First-principles data

At the HSE06 level, GaRbCs2OS2 (P21/c) shows a lattice contribution to the thermal conductivity at 300 K, maximum over all directions (Boltzmann transport, HSE06) of 0.35 W/(m·K).